DFT-HSE06 gives a neutral Zn-on-Mg antisite (next to 1 S and 3 Te) in Zn5Mg2STe6 (No. 160) (42-atom supercell) a calculated widest gap near the Fermi level of 1.434 eV and a calculated gap between filled and empty levels of 1.434 eV.